DFT results

Formula  Space group  System  Theory  Remark  Result
hydroxylated anatase TiO2(001) slab with 4.7 terminally bound OH per nm² of surface  -  O atom (bonded to C, and to Ti of the surface) of intact adsorbed butanal, adsorbate coverage of 0.78 per nm²  r2SCAN on r2SCAN+rVV10 geometries  the real surface's full reconstruction is left out; at best metastable, as a reacted form is lower; a bond of the surface opens  Bader charge of O (ground state) -1.22 e; Bader charge of O (with the core hole, counting its charge) -0.73 e; adsorbate's gain of Bader electrons with the core hole (which overstates the charge transfer) 0.36
beta-Ga2O3  C2/m  Si on Ga's site next to Zn on Ga's site, charge 0, on the Ga site with 4 O at 1.84 to 1.87 Å  r2SCAN  -  Bader charge of O (one atom 1.0 Å from the defect's centre) -1.49 e; Bader charge of O (mean over 2 atoms 2.2 Å from the defect's centre) -1.50 e; Bader charge of O (one atom 2.4 Å from the defect's centre) -1.29 e; Bader charge of O (one atom 2.5 Å from the defect's centre) -1.29 e; Bader charge of Ga (mean over 2 atoms 2.9 Å from the defect's centre) 2.00 e; Bader charge of O (one atom 3.0 Å from the defect's centre, the lower in value of 2 sorts there) -1.48 e